Within rev-vdW-DF2//r2SCAN+rVV10, an initially clean α-Al₂O₃(0001) slab in which 5.1 oxygen atoms per nm² have each been exchanged for 2 F (1.37 nm² cell) is found to have a surface-modification-induced change in vacuum level relative to the electrostatic potential at the slab center of 1.64 eV.